{"compound": "breakdown of Ru(C2H5)(CO)2 already adsorbed on ruthenium (10-11) into Ru(C2H5)(CO)* and CO*", "method": "rev-vdW-DF2", "length of the breaking Ru-C bond in the transition state [angstrom]": 2.79, "transition-state imaginary-mode wavenumber with immobile slab atoms, sign dropped [cm-1]": 69, "total net Bader charge of the adsorbed species in the TS geometry [e]": -0.72, "change in forward activation energy on including zero-point energy [eV]": -0.02}